Calculated properties

According to DFT (LDA), a neutral Sb_In center (3-fold site) in InAlNSb (P3m1) (32-atom supercell, referenced to the pure elements) (remark: doubtful: it includes the strain energy of another functional's geometry) has a formation energy E_f of 1.33 eV.